Calculated properties

gaseous MnCp(CO)2(PMe3) was studied in ωB97M-V//PBE0-D3(BJ), where its ground-state multiplicity equals 1.